Simulation summary

crystal & space group & case & functional & remark & result \\
\hline
cubic Mo3Si (trimolybdenum silicide) & No. 223 & vacancy on the silicon sublattice & r2SCAN + dilute-defect thermodynamics & this method missed its lab check on diffusion in compounds & E_f^eff (300 °C, stoichiometric) 3.02 eV; effective formation energy at 300 °C with 0.2 at.% excess Mo 1.58 eV; effective formation energy at 300 °C with 0.2 at.% excess Si 4.47 eV \\
tetragonal W5Si3 (pentatungsten trisilicide) & No. 140 & tungsten interstitial, most favourable hollow-site position identified, excluding dumbbell configurations & PBEsol + dilute-defect thermodynamics & not checked against measurements & E_f^eff (300 °C, stoichiometric) 5.91 eV; effective formation energy at 300 °C with 0.2 at.% excess Si 6.47 eV; effective formation energy at 300 °C with 0.2 at.% excess W 5.69 eV \\
tetragonal Al3V (vanadium trialuminide) & No. 139 & vanadium-on-aluminum antisite defect, Wyckoff multiplicity 2, site symmetry 4/mmm, D0_22 structure & r2SCAN + dilute-defect thermodynamics & not checked against measurements; uses lower magnetic states in which it wasn't relaxed & E_f^eff (300 °C, stoichiometric) 1.36 eV; effective formation energy at 300 °C with 0.2 at.% excess Al 3.18 eV; effective formation energy at 300 °C with 0.2 at.% excess V 0.00 eV \\
monoclinic Al8Mo3 & No. 12 & vacancy on the molybdenum sublattice, multiplicity 2, point symmetry C_2h, lattice angle β = 101° & PBEsol + dilute-defect thermodynamics & the same calculation in r2SCAN missed its lab check on diffusion in compounds & E_f^eff (300 °C, stoichiometric) 1.66 eV; effective formation energy at 300 °C with 0.2 at.% excess Al 0.32 eV; effective formation energy at 300 °C with 0.2 at.% excess Mo 2.89 eV \\
cubic PdAl & No. 198 & vacancy on the aluminum sublattice & r2SCAN + dilute-defect thermodynamics & this method missed its lab check on diffusion in compounds & E_f^eff (300 °C, stoichiometric) 1.79 eV; effective formation energy at 300 °C with 0.2 at.% excess Al 2.58 eV; effective formation energy at 300 °C with 0.2 at.% excess Pd 1.01 eV \\
cubic Al3Lu & No. 221 & aluminum interstitial, most favourable hollow-site position identified, excluding dumbbell configurations & PBEsol + dilute-defect thermodynamics & not checked against measurements & E_f^eff (300 °C, stoichiometric) 2.12 eV; effective formation energy at 300 °C with 0.2 at.% excess Al 1.72 eV; effective formation energy at 300 °C with 0.2 at.% excess Lu 2.64 eV \\
tetragonal Al4Ca & No. 139 & calcium-on-aluminum antisite defect, site symmetry -4m2, multiplicity 4 & RPBE + dilute-defect thermodynamics & not checked against measurements & E_f^eff (300 °C, stoichiometric) 2.66 eV; effective formation energy at 300 °C with 0.2 at.% excess Al 3.29 eV; effective formation energy at 300 °C with 0.2 at.% excess Ca -0.07 eV \\
cubic Al2Lu & No. 227 & aluminum-on-lutetium antisite defect & PBEsol + dilute-defect thermodynamics & not checked against measurements & E_f^eff (300 °C, stoichiometric) 1.50 eV; effective formation energy at 300 °C with 0.2 at.% excess Al 0.00 eV; effective formation energy at 300 °C with 0.2 at.% excess Lu 2.99 eV \\